CAN-structured AlPO4 molecular sieve under 3.4 bar at 293 K, CF4 alone; VASP (PBE-D3); barrier to diffusion through the crystal 0.175 RT; log10 of the Henry's law constant in mmol/(g bar) 1.07
LAU-framework SiO2 at a temperature of 245 K and a pressure of 3 bar, Kr alone; VASP (PBE-D3); barrier to diffusion through the crystal 6.66 RT; log10 of the Henry's law constant in mmol/(g bar) 1.92